First-principles data

When the C4Hf2MoTi (010) surface (C2/m) (6.3 Å film) is calculated with PBE, the work function is 3.66 eV.
When the cobalt(II) selenide (11-20) surface (P6_3/mmc) (8.9 Å film) is calculated with PBE, the work function is 4.77 eV.
When the (001) surface of tetragonal WSi2 (I4/mmm) (15.7 Å film) is calculated with PBE, the work function is 4.55 eV. In experiments on WSi2 (I4/mmm), the work function is 4.62 eV.
We ran LDA on the monoclinic copper germanium sulfide (010) surface (5.7 Å film) (remark: doubtful) and found that its work function is 5.39 eV.
When the hexagonal nickel antimonide (10-10) surface (13.6 Å film) is calculated with PBEsol, the work function is 4.60 eV.
We ran PBEsol on the (001) surface of Co (Fm-3m) (8.7 Å film) and found that its work function is 4.79 eV. Measurements on Co (fcc, Fm-3m) find a work function of 5 eV.
We ran PBEsol on the Cu3Ni (010) surface (C2/m) (3.8 Å film) and found that its work function is 4.59 eV.
We ran PBEsol on the (100) surface of HfZrTi2N4 (I4/mmm) (11.0 Å film) and found that its work function is 2.49 eV.